{"compound": "Pt6GaGe", "space_group": "I-42m, no. 121", "method": "PBEsol", "bulk resistivity at room temperature [μΩ-cm]": 45.3}